Calculations on a freestanding sheet of C2As2Te (P-3m1, trigonal) (1 layer thick) with PET-OMAD-S (machine-learned potential) (remark: doubtful: it includes the strain energy of another functional's geometry) yield a formation energy of 0.89 eV atom⁻¹. With PBE, we obtain for a (111)-oriented L12 TiPd3 surface (4.5 Å thick) (remark: doubtful: it includes the strain energy of another functional's geometry) a γ_surf of 1.58 J m-2. With RPBE, we obtain for a (0001)-oriented α-quartz SiO2 surface (5.5 Å thick) (remark: doubtful: it includes the strain energy of another functional's geometry) a γ_surf of 2.06 J m-2. Experiment gives SiO2 (quartz, P3121) a mean surface energy of 0.78 J/m² (powder). Calculations on TaWMoSi6 (Fmm2, orthorhombic) with PBEsol yield a formation energy of -0.50 eV atom⁻¹.